DFT results

Mg4 N12 P6 Se1 (211) [I-43m], outermost layer half a plane of N, subsurface N and, on the other side, outermost layer half a plane of N, subsurface 2 P by r2SCAN -> avg. surface energy γs 2.12 J m⁻², mean direction-averaged surface stress (tensile positive) -0.1 N/m
Ge2 Ir1 La1 Rh1 (001) [P4/nmm], outermost layer Ge, subsurface 2 Rh and, on the other side, outermost layer La, subsurface Ir by r2SCAN -> avg. surface energy γs 1.38 J m⁻², mean direction-averaged surface stress (tensile positive) 1.3 N/m
Ag4 Ge2 Hg1 S7 (31-2) [Cc], outermost layer Ag4 Ge2 Hg1 S7, subsurface Ag and, on the other side, outermost layer S, subsurface Ag2HgS2 by r2SCAN -> avg. surface energy γs 0.40 J m⁻², mean direction-averaged surface stress (tensile positive) 0.2 N/m
Al3 Ga1 N4 (010) [Pm], outermost layer Al2N2, subsurface GaAlN2 and, on the other side, outermost layer GaAlN2, subsurface Al2N2 by r2SCAN -> avg. surface energy γs 2.36 J m⁻², energy of filled surface states above the top of the valence band 0.17 eV, depth of empty surface states below the conduction band minimum 0.60 eV, mean direction-averaged surface stress (tensile positive) -0.9 N/m
Cr1 O2 Pd1 (10-11) [R-3m], outermost layer half a plane of Pd, subsurface half a plane of O, half a plane of Cr, half a plane of O and Pd and, on the other side, outermost layer half a plane of O, subsurface half a plane of Cr, half a plane of O, half a plane of Pd and O by r2SCAN -> avg. surface energy γs 1.93 J m⁻², mean direction-averaged surface stress (tensile positive) 1.6 N/m
YRh3C [Pm-3m], (100) surface, ending in Rh2C over YRh and, on the other side, ending in YRh over Rh2C by r2SCAN -> avg. surface energy γs 1.87 J m⁻², mean direction-averaged surface stress (tensile positive) 3.5 N/m
inverse spinel iron(II,III) oxide (311), outermost layer 4 O, subsurface Fe and, on the other side, outermost layer Fe, subsurface 4 O by r2SCAN -> avg. surface energy γs 1.18 J m⁻², mean direction-averaged surface stress (tensile positive) -0.3 N/m
B1 Cu1 Ti1 (110) [Cmcm], outermost layer Ti, subsurface Ti and, on the other side, outermost layer Cu, subsurface B by r2SCAN -> avg. surface energy γs 3.11 J m⁻², mean direction-averaged surface stress (tensile positive) 1.3 N/m